Calculated properties

Task: estimate the GGA-PBEsol result for a neutral Mg-on-Li antisite (MgLi) in cubic LiMgPtSb (F-43m, no. 216) (32-atom cell, from the pure elements).
Answer: formation enthalpy 1.65 eV

Q: What does vdW-DF give for a neutral In monovacancy (VIn) in rhombohedral MnIn2SnO6 (R-3, no. 148) (30-atom cell, from the pure elements) (remark: not the ground state; doubtful: it includes the strain energy of another functional's geometry)?
A: The formation enthalpy is 1.80 eV.

Q: What does r²SCAN give for a neutral Zn vacancy in ZrCu4Zn (F-43m) (24-atom cell, from the pure elements)?
A: The formation enthalpy is 1.95 eV.

Task: estimate the GGA-PBEsol result for a neutral Pb self-interstitial (Pb_i) in monoclinic PbSn4Te5 (C2/m, no. 12) (30-atom cell, from the pure elements).
Answer: formation enthalpy 1.98 eV

Q: What does HSE06 give for a neutral Se vacancy (next to 2 Mg, 3 Pb and 1 Sn) in MgPb2SnSe4 (P-1) (32-atom cell, from the pure elements)?
A: The formation enthalpy is 2.43 eV.

Task: estimate the LDA result for a neutral P monovacancy (VP) (next to 1 Al and 3 Ga) in trigonal ordered Ga2.5Al0.5N2P (P3, no. 143) (36-atom cell, from the pure elements) (remark: doubtful: it includes the strain energy of another functional's geometry).
Answer: formation enthalpy 2.67 eV

Q: What does PBEsol+D3(BJ) give for a neutral Au monovacancy (VAu) in tetragonal K2AuBr4 (P4/mmm, no. 123) (28-atom cell, from the pure elements) (remark: doubtful: it includes the strain energy of another functional's geometry)?
A: The formation enthalpy is 0.28 eV.

Task: estimate the r2SCAN+D3(BJ) result for a neutral S self-interstitial (S_i) in monoclinic ordered MoS1.2Se0.8 (Cm, no. 8) (30-atom cell, from the pure elements).
Answer: formation enthalpy 3.36 eV

Q: What does r2SCAN+D3(BJ) give for a neutral Ga monovacancy (VGa) (site 1 of 6) in rhombohedral InGa6As7 (R3m, no. 160) (42-atom cell, from the pure elements)?
A: The formation enthalpy is 3.64 eV.

Task: estimate the GGA-PBEsol result for a neutral Hf monovacancy (VHf) (6-fold site) in hexagonal Hf3B2Bi (P6_3/mmc, no. 194) (36-atom cell, from the pure elements).
Answer: formation enthalpy 8.35 eV

Task: estimate the MACE-MPA-0 (machine-learned potential) result for a neutral B interstitial in BaFe2Al9 (P6/mmm) (24-atom cell, from the pure elements).
Answer: formation enthalpy 1.56 eV

Q: What does r2SCAN+D3(BJ) give for a neutral O vacancy in LuScB2O6 (R-3) (40-atom cell, from the pure elements) (remark: doubtful: it includes the strain energy of another functional's geometry)?
A: The formation enthalpy is 7.00 eV.

Task: estimate the SevenNet-l3i5 (machine-learned potential) result for a neutral B monovacancy (VB) in monoclinic La4B2N5 (C2/m, no. 12) (33-atom cell, from the pure elements).
Answer: formation enthalpy 2.61 eV

Q: What does HSE06 give for a neutral Sr monovacancy (VSr) (site 2 of 3) in monoclinic Sr4Bi2O (P2_1/m, no. 11) (28-atom cell, from the pure elements)?
A: The formation enthalpy is 3.42 eV.

Task: estimate the r²SCAN result for a neutral Zr monovacancy (VZr) in trigonal ZrTiSi (P31m, no. 157) (27-atom cell, from the pure elements).
Answer: formation enthalpy 4.72 eV

Q: What does HSE06 give for a neutral La monovacancy (VLa) (8-fold site) in triclinic La3InSn3 (P-1, no. 2) (28-atom cell, from the pure elements) (remark: doubtful: it includes the strain energy of another functional's geometry)?
A: The formation enthalpy is 3.08 eV.

Task: estimate the HSE06 result for a neutral N-on-C antisite in Hf2Nb2CN3 (P2/m) (32-atom cell, from the pure elements) (remark: doubtful: it includes the strain energy of another functional's geometry).
Answer: formation enthalpy -1.59 eV

Task: estimate the r2SCAN+rVV10+SOC result for a neutral C interstitial in RuAl12 (Im-3) (26-atom cell, Al-rich) (remark: doubtful: it includes the strain energy of another functional's geometry).
Answer: formation enthalpy 1.71 eV

Task: estimate the r²SCAN result for a neutral In-on-Zn antisite (InZn) in trigonal CaZnIn (P31m, no. 157) (27-atom cell, from the pure elements).
Answer: formation enthalpy -0.53 eV

Task: estimate the GGA-PBEsol result for a neutral Ni monovacancy (VNi) (10-fold site) in orthorhombic Ni8Sn2Sb (Immm, no. 71) (33-atom cell, from the pure elements).
Answer: formation enthalpy 0.56 eV

Q: What does r2SCAN+SOC give for a neutral Zr monovacancy (VZr) (next to 2 Ge and 2 Si) in monoclinic Zr3GeSi (C2/m, no. 12) (30-atom cell, from the pure elements) (remark: doubtful: it includes the strain energy of another functional's geometry)?
A: The formation enthalpy is 3.24 eV.

Task: estimate the MACE-MPA-0+D3(BJ) (machine-learned potential) result for a neutral Ge monovacancy (VGe) in cubic LiLuPdGe (F-43m, no. 216) (32-atom cell, from the pure elements).
Answer: formation enthalpy 3.90 eV

Q: What does vdW-DF-cx give for a neutral K interstitial in Cs2KInBr4 (P2/m) (32-atom cell, from the pure elements) (remark: doubtful: it includes the strain energy of another functional's geometry)?
A: The formation enthalpy is 0.72 eV.

Q: What does r2SCAN+SOC give for a neutral Zn vacancy (4-fold site) in BaPtZn3 (I4mm) (25-atom cell, from the pure elements)?
A: The formation enthalpy is 0.72 eV.

Q: What does GGA-PBEsol give for a neutral Fe-on-Ru antisite (Fe_Ru) in orthorhombic VRuFePt (Pmmm, no. 47) (32-atom cell, from the pure elements) (remark: doubtful)?
A: The formation enthalpy is 0.06 eV.

Q: What does r²SCAN give for neutral interstitial H (H_i) in trigonal Sc6RuP2 (P31m, no. 157) (27-atom cell, from the pure elements)?
A: The formation enthalpy is -0.76 eV.

Task: estimate the optB88-vdW result for a neutral S monovacancy (VS) (site 1 of 2) in orthorhombic Pb3SnS2Se2 (Pmm2, no. 25) (32-atom cell, from the pure elements) (remark: doubtful: it includes the strain energy of another functional's geometry).
Answer: formation enthalpy 2.42 eV

Task: estimate the GGA-PBEsol result for a neutral P vacancy (site 1 of 3) in Sr2CuNi3P4 (P-4m2) (30-atom cell, from the pure elements).
Answer: formation enthalpy 1.55 eV

Task: estimate the MACE-MPA-0 (machine-learned potential) result for a neutral Cu-on-Pd antisite in PdCuSn2 (P-3m1) (36-atom cell, from the pure elements).
Answer: formation enthalpy 1.01 eV

Task: estimate the SG4 result for a neutral Mo-on-Nb antisite (MoNb) in cubic TiNbMo2 (Fm-3m, no. 225) (32-atom cell, from the pure elements) (remark: doubtful: it includes the strain energy of another functional's geometry).
Answer: formation enthalpy -0.08 eV

Task: estimate the LDA result for a neutral In-on-P antisite (InP) in triclinic ordered In0.75Ga0.25P0.25As0.75 (P1, no. 1) (32-atom cell, from the pure elements) (remark: doubtful: it includes the strain energy of another functional's geometry).
Answer: formation enthalpy 2.07 eV

Task: estimate the r²SCAN result for neutral interstitial H (H_i) in rhombohedral Y2LuAlO6 (R-3, no. 148) (30-atom cell, from the pure elements).
Answer: formation enthalpy 3.00 eV